BiPSe4 in C2/c
functional: r2SCAN+rVV10 shifted to the HSE06 gap
refractive index at long wavelengths: 2.96
electronic permittivity: 8.75
refractive index at 589 nm: 3.45
birefringence at long wavelengths: 0.587
birefringence at 589 nm: 0.777
onset of direct absorption at 1 per μm: 1.57 eV

Nb5MnRu10B4 in P4/m
functional: DFT (r2SCAN)
nearest neighbours (Ru–B): 2.14 Å
nearest neighbours (Mn–Ru): 2.59 Å
nearest neighbours (Nb–Ru): 2.62 Å
nearest neighbours (Nb–B): 2.64 Å

Ag(O2)2F in C2/m
functional: r2SCAN+rVV10
volume: 13.8 Å³/atom

CsEuTaS4 in P21/m
functional: r2SCAN+rVV10
electron density of states mass: 2.3 m_e
effective density of conduction states at 300 K: 8.5e+19 per cm³
distance to the next conduction band of its spin: 0.21 eV
distance to the conduction bottom of the other spin: 0.05 eV
hole density of states mass: 20 m_e
effective density of valence states at 300 K: 2.3e+21 per cm³

SrPt3Si in C2/m
functional: DFT (r2SCAN)
states at the Fermi level: 0.38 per eV per atom

Fr2LiLuCl6 in Fm-3m
functional: r2SCAN+rVV10
mean Bader charge (Fr): 0.88 e
mean Bader charge (Li): 0.92 e
mean Bader charge (Lu): 2.13 e
mean Bader charge (Cl): -0.80 e

Na3Mn2USe6 in C2/m
functional: DFT (r2SCAN)
electron mass (at 6° from [101]): 1.5 m_e
electron mass (along b): 3.9 m_e
electron mass (at 10° from [10−1]): 6.3 m_e

C20H20F6O4PS8 in P-1
functional: r2SCAN+rVV10
wavelength (dip in reflectance): 670 nm
reflectance (dip in reflectance): 6 %

VMn2As4 in C2/m
functional: DFT (r2SCAN)
states at the Fermi level: 0.28 per eV per atom

Y4N2Te2Se in C2/m
functional: r2SCAN shifted to the HSE06 gap
refractive index at long wavelengths: 2.82
electronic permittivity: 7.96
refractive index at 589 nm: 2.85
birefringence at long wavelengths: 0.231
birefringence at 589 nm: 0.716
onset of direct absorption at 1 per μm: 1.14 eV

Y2TiCo16 in R3m
functional: DFT (r2SCAN)
magnetisation: 1.21 T
spin polarisation at Fermi level: -52 %

K5NaCe2(SO4)6 in C2/m
functional: r2SCAN+U shifted to the HSE06 gap
refractive index at long wavelengths: 1.56
electronic permittivity: 2.42
refractive index at 589 nm: 1.57
birefringence at long wavelengths: 0.020
birefringence at 589 nm: 0.021
Abbe number: 94

RbHfTiN3 in Cmcm
functional: r2SCAN shifted to the HSE06 gap
theoretical onset above band gap: 0.03 eV
onset of direct absorption at 10 per μm: 3.07 eV
direct absorption at 589 nm: 3.0 per μm
efficiency of an ideal solar cell 0.5 μm thick by direct absorption: 21.6 %

BaSrAu4 in P6/mmm
functional: DFT (r2SCAN)
width of hyperbolic range: 0.00 eV
mean interband ε2 from 800 to 2500 nm: 12

Pt2B in Fddd
functional: DFT (r2SCAN)
unscreened plasma energy of free electrons: 5.66 eV
plasmonic quality −ε1/ε2 at 633 nm: 0.34
sunlight absorbed by an opaque piece: 37 %
daylight through a 10 nm film: 26 %
mean interband ε2 from 800 to 2500 nm: 38

YFe4Ga8 in I4/mmm
functional: DFT (r2SCAN)
elastic constant (C11): 192 GPa
elastic constant (C12): 84.1 GPa
elastic constant (C13): 52.2 GPa
elastic constant (C33): 203 GPa
elastic constant (C44): 52.7 GPa
elastic constant (C66): 56.3 GPa